Computed values

| Crystal | System | Functional | Remark | Thermodynamically stable charge state for all Fermi levels in the gap of amorphous InGaZnO4 [e] |
|---|---|---|---|---|
| Sn_Ga near the a-SiO2/a-InGaZnO4 interface (model 2) | 3.5 Å into the amorphous InGaZnO4 from interface 1, at a site bonded to 4 O | DFT (r2SCAN) | one site in one model; shallow levels aren't counted | 1 |